crystal  case  method  remark  adsorption energy, defined as E(adsorbate/surface) − E(surface) − E(free adsorbate) [eV]
AsH<sub>3</sub> on the (111) face of fluorinated bixbyite Y<sub>2</sub>O<sub>3</sub> with 3.1 bridging F/nm²  coverage 0.52 per nm², intact  rev-vdW-DF2//r2SCAN+rVV10  not checked against measurements  -0.44